Computed values

| formula | space group | system | theory | remark | formation enthalpy [eV] |
|---|---|---|---|---|---|
| Ta3Pd2 | I4/mmm, no. 139 | neutral vacant palladium site (Va(Pd)), 25-atom host supercell, Pd-rich regime | DFT-PBEsol | - | 2.35 |
| Mg3TiRh4 | R-3m, no. 166 | neutral antisite rhodium on the titanium sublattice (Rh(Ti)), 32-atom supercell, referenced to the pure elements | DFT-HSE06 | doubtful: it includes the strain energy of another functional's geometry | 3.59 |
| TaMo | P4/nmm | neutral O interstitial, 32-atom cell, Ta-rich | r2SCAN+rVV10 | doubtful: it includes the strain energy of another functional's geometry | -2.08 |
| NiSnTe4 | P2/m, no. 10 | neutral vacant tin site (Va(Sn)), 24-atom supercell, referenced to the pure elements | DFT (LDA) | doubtful: it includes the strain energy of another functional's geometry | 1.17 |
| Sr2PbGe2 | Cmmm, no. 65 | neutral oxygen in an interstitial position (O(i)), 30-atom supercell, referenced to the pure elements | MACE-MPA-0 (machine-learned potential) | - | -3.44 |
| CuN3C3H4Cl | P-1 | neutral Cu interstitial, 24-atom cell, from the pure elements | rVV10 | - | 2.51 |
| Y8Si3Te3Se | R-3m, no. 166 | neutral vacant yttrium site (Va(Y)) (6-fold site), 30-atom supercell, referenced to the pure elements | r2SCAN+D3(BJ)-ATM | - | 4.56 |
| YSc5S6 | C2/m | neutral N interstitial, 36-atom cell, from the pure elements | vdW-DF3-opt1 | doubtful: it includes the strain energy of another functional's geometry | -0.22 |
| MnPt5 | C2/m | neutral Pt-on-Mn antisite, 36-atom cell, Mn-rich | DFT-r2SCAN | - | 2.11 |
| Pb3CdTe4 | R-3m, no. 166 | neutral antisite cadmium on the tellurium sublattice (Cd(Te)) (next to 3 Cd and 3 Pb), 32-atom supercell, referenced to the pure elements | SOGGA | doubtful: it includes the strain energy of another functional's geometry | 1.84 |
| ordered In0.25Ga0.5Al0.25As | C2/m, no. 12 | neutral antisite arsenic on the gallium sublattice (As(Ga)), 32-atom supercell, referenced to the pure elements | DFT-PBEsol | - | 0.38 |
| HfTi2Zn3 | P4/mmm, no. 123 | neutral antisite hafnium on the titanium sublattice (Hf(Ti)), 24-atom supercell, referenced to the pure elements | DFT-HSE06 | doubtful: it includes the strain energy of another functional's geometry | 0.04 |
| TaW4MoN6 | P-6m2, no. 187 | neutral vacant nitrogen site (Va(N)) (next to 3 Mo and 3 W), 48-atom supercell, referenced to the pure elements | DFT-PBEsol | - | 0.37 |
| Hg2Sb2O7 (mercury pyroantimonate) | Fd-3m, no. 227 | neutral vacant oxygen site (Va(O)) (4-fold site), 44-atom supercell, referenced to the pure elements | DFT-PBEsol | - | 1.85 |
| Mg3ZrPt2 | Pmc2_1, no. 26 | neutral carbon in an interstitial position (C(i)), 24-atom supercell, referenced to the pure elements | optB88-vdW | doubtful: it includes the strain energy of another functional's geometry | 1.00 |
| SrPtZn | P4/nmm, no. 129 | neutral vacant platinum site (Va(Pt)), 24-atom supercell, referenced to the pure elements | DFT (LDA) | doubtful: it includes the strain energy of another functional's geometry | 2.05 |
| ZrRh3Ge2 | P6_3/mmc, no. 194 | neutral vacant rhodium site (Va(Rh)) (11-fold site), 36-atom supercell, referenced to the pure elements | SevenNet-l3i5 (machine-learned potential) | - | 1.47 |
| ordered In0.5Al0.5As0.375Sb0.625 | Cm, no. 8 | neutral copper in an interstitial position (Cu(i)), 32-atom supercell, referenced to the pure elements | AM05 | doubtful: it includes the strain energy of another functional's geometry | 1.37 |
| LaZnSi | I4_1md, no. 109 | neutral vacant silicon site (Va(Si)), 30-atom supercell, referenced to the pure elements | BEEF-vdW | doubtful: it includes the strain energy of another functional's geometry | 2.03 |
| Sc6PtSe2 | P-62m | neutral Se interstitial, 27-atom cell, from the pure elements | r2SCAN+SOC | doubtful: it includes the strain energy of another functional's geometry | -0.15 |
| HfMoN | P3m1 | neutral N vacancy, 27-atom cell, from the pure elements | DFT (LDA) | doubtful: it includes the strain energy of another functional's geometry | 4.26 |
| AgGa7 | Fm-3m, no. 225 | neutral native gallium interstitial (Ga(i)), 32-atom host supercell, Ag-rich regime | optPBE-vdW | doubtful: it includes the strain energy of another functional's geometry | 1.50 |
| K2SnTeO6 | R3, no. 146 | neutral native tellurium interstitial (Te(i)), 30-atom supercell, referenced to the pure elements | DFT-HSE06 | - | 4.16 |
| Ge2Si | C2 | neutral Ge vacancy (site 2 of 4), 24-atom cell, Si-rich | WC | doubtful: it includes the strain energy of another functional's geometry | 2.40 |